Computed values

Formula  System  Functional  Remark  Result
SiOCH, modeled as methylated amorphous SiO2 with 2.8 Si-CH3 and 1.4 OH per nm²  bis(acetylacetonato)dicarbonylruthenium adsorbed, surface cell area 1.45 nm²  r²SCAN+rVV10  one patch of a glass that a learned potential made; the slab may have a lower form  shortest oxygen–hydrogen distance, from the molecule to the surface 1.87 Å; Bader charge of the adsorbate 0.02 e
a-WO3 surface (4.1 OH nm⁻²) representing the native oxide of tungsten  RuO4 adsorbed, surface cell area 1.46 nm²  r²SCAN+rVV10  one patch of a glass that a learned potential made  shortest oxygen–hydrogen distance, from the molecule to the surface 1.92 Å; Bader charge of the adsorbate -0.01 e
a-Si3N4 with 4.3 NH2/nm² and 4.3 NH/nm²  MoO2Cl2 adsorbed on a full inhibitor layer of methanesulfonic acid (bound by MeSO3H + NH2* → CH3SO3* + NH3; 3.4 per nm²), surface cell area 1.16 nm²  r²SCAN+rVV10  one patch of a glass that a learned potential made; the slab has a lower form  shortest oxygen–hydrogen distance, from the molecule to the surface 2.26 Å; shortest Mo–O distance between the molecule and an inhibitor (Mo in the molecule, O in the inhibitor) 2.43 Å; z(Mo, precursor) − z(top heavy atom, undisturbed layer) 0.3 Å; Bader charge of the adsorbate -0.03 e
amorphous MoO3 with 4.1 OH per nm² (a model of molybdenum's native oxide)  MoO2Cl2 adsorbed on a full inhibitor layer of aniline (bound by aniline + OH* → C6H6N* + H2O; 2.7 per nm²), less one molecule per cell,, 1.46 nm² cell  r²SCAN+rVV10  a structure isn't fully relaxed; one patch of a glass that a learned potential made  shortest oxygen–hydrogen distance, from the molecule to the surface 1.76 Å; shortest molybdenum–oxygen distance, from the molecule to the surface 2.12 Å; z(Mo, precursor) − z(top heavy atom, undisturbed layer) -2.8 Å; Bader charge of the adsorbate -0.09 e